Calculated properties

When the (110) surface of MgY5Sc4 [P4/mmm] (4.9 Å film) is calculated with HISS (remark: doubtful: it includes the strain energy of another functional's geometry), the surface energy is 0.95 J/m2.